First-principles data

[PBEsol] Sn₂NiFe in #191, under an applied pressure of 12 GPa: electronic DOS in a window of about ±0.4 eV centered on the Fermi energy = 0.728 states/eV per atom, spin polarization ratio near the Fermi energy = -30.24 %, maximum site-projected spin moment = 1.497 μ_B
[PBE+D3(BJ)] PtSeTe in #156, +1% axial strain in the [11̄00] direction: mean atomic volume = 21.8 A^3/atom
[PBEsol] Pt5Ge2Si3 in C2/m: electronic DOS in a window of about ±0.2 eV centered on the Fermi energy = 0.357 states/eV per atom
[PBE0] HfTiPb₂O₆ in #38: computed minimum direct band gap = 4.101 eV
[PBE+D3] AgLiF₂ in #166: computed band gap Eg = 1.81 eV
[HSE03] NbFeSr₂O₆ in #123, keeping the Ba₂FeNbO₆ lattice: maximum site-projected spin moment = 4.247 μ_B
[PBEsol] Ga₃In₂YSc₃N₉ in #157: hole conductivity effective mass (directional harmonic mean) = 0.851 m₀
[HSE06] GaIn₅N₆ in #156: computed band gap Eg = 0.73 eV
[PBE+D3(BJ)] GaIn₃Se₃S in #156, +1.2% biaxial strain parallel to (0001): total energy per atom referenced to zero strain = 2.031 meV atom⁻¹, avg. in-plane stress (+ = tension) = 0.967 GPa
[optB88-vdW] HgCd₃Te₄ in #6, +1.5% axial strain in the [010] direction: total energy per atom referenced to zero strain = 0.705 meV atom⁻¹, uniaxial stress σ (positive in tension) = 0.416 GPa
[PBE] Ga₅NP₃As in #8: average distance from the Ga site to its first coordination shell = 2.301 Å
[vdW-DF-C09] PbZrSr₂O₆ in #83: computed band gap Eg = 1.32 eV
[PBE+U] CoCuCsF₆ in #74: net magnetization = 0.56 μB per atom
[PBEsol] Ti₂TaZrSi₄ in #25, under an applied pressure of 9 GPa: electronic DOS in a window of about ±0.2 eV centered on the Fermi energy = 0.511 states/eV per atom
[PET-OMat-S (machine-learned potential)] Hg₃ScC in #221 (remark: without LO-TO splitting): highest-frequency Γ mode without LO–TO splitting = 264 1/cm
[PBE] Li2NbSbO6 in R3: ΔHf = -1.94 eV per atom